TaCo4Al5 (space group P4/mmm) (-0.5% biaxial strain in the (001) plane) was studied in r2SCAN meta-GGA, where its length of lattice vector a equals 2.814 Å, its c-axis length equals 15.43 Å, its density equals 7.497 g/cm^3, its nearest-neighbor distance averaged over all atoms equals 2.478 Å, its shortest Al–neighbor distance in the first coordination shell equals 2.440 Å and its longest Al bond length in the first coordination shell equals 2.447 Å.
Within TM, PtCu3 (space group P4/nmm) is found to have a N(E) within ~0.2 eV of EF of 0.501 states/eV per atom.